DFT results

We ran PBEsol ΔSCF on r2SCAN+rVV10 geometries on an Al atom (in C4H10AlO; bonded to O and C, and to 2 O of the surface) of the adsorbed product of the step O-H* + AlMe2(OiPr) → O-AlMe(OiPr)* + CH4 on (0001)-oriented α-Al2O3 with its surface hydroxylated to 15.3 bridging OH per nm² (adsorbate coverage of 0.73 per nm²) (remark: its lab check passed, but had no case like this; its calibration, in a metal, may not carry over; the product may have lower forms) and found that its Al 2p3/2 core-level binding energy (CLBE, from the surface's pre-adsorption vacuum level, aligned to one measured peak) is 77.26 eV.

When a surface Al atom (bonded to 3 N, and to Cl of the adsorbate; level with the adsorbate-free surface's top heavy atom) beside reacted AlMe2Cl (split into CH3AlCl (on Al and N) and CH3 (on Al)) on AlN(10-10) (clean surface) (adsorbate coverage of 1.08 per nm²) is calculated with HSE06 ΔSCF on r2SCAN+rVV10 geometries (remark: its lab check passed, but had no case like this; its calibration, in a metal, may not carry over; other products may be lower), the Al 2p3/2 core-level binding energy (CLBE, from the surface's pre-adsorption vacuum level, aligned to one measured peak) is 78.09 eV.